Calculated properties

With r2SCAN+rVV10, we obtain for trigonal magnesium chloride (0001)/cubic strontium fluoride (111), lattice match 2 an interface separation energy of 0.182 J/m^2, a minimum distance across the interface d_min of 2.98 angstrom and an interfacial dipole energy of -0.201 eV.
With DFT (r2SCAN), we obtain for beryllium telluride (110) covered by antimony a specific interface energy γ_i of 0.718 J/m^2.
With r2SCAN+rVV10 with HSE06 band edges, we obtain for a vertical hafnium trisulfide/MoTeSe heterostructure of monolayers a conduction band discontinuity ΔE_c (positive if higher in HfS3) of -0.426 eV.
Calculations on the cubic magnesium aluminate (100)/spinel zinc chromite (100) heterojunction with r2SCAN+rVV10 with HSE06 band edges yield a valence band discontinuity ΔE_v (positive if higher in MgAl2O4) of -1.68 eV and a conduction band discontinuity ΔE_c (positive if higher in MgAl2O4) of 1.33 eV.
With r2SCAN+rVV10, we obtain for α-W(110)/monoclinic lanthanum tantalate (100) a minimum distance across the interface d_min of 2.03 angstrom and an interfacial dipole energy of 2.33 eV.
Calculations on delafossite PtCoO2(01-12)/orthorhombic tin monosulfide (100) with r2SCAN+rVV10 (remark: this method failed a lab check: work of separation) yield an interface separation energy of 0.785 J/m^2.
With r2SCAN+rVV10, we obtain for cubic strontium telluride (100)/rhombohedral gallium borate (10-14) an interface separation energy of 0.637 J/m^2, a minimum distance across the interface d_min of 2.55 angstrom and an interfacial dipole energy of -0.889 eV.
With r2SCAN+rVV10 with HSE06 band edges, we obtain for the hexagonal beryllium oxide (10-10)/rhombohedral RbDyO2(10-11) heterojunction (remark: 4f levels left out) a valence band discontinuity ΔE_v (positive if higher in BeO) of -3.13 eV and a conduction band discontinuity ΔE_c (positive if higher in BeO) of 1.43 eV.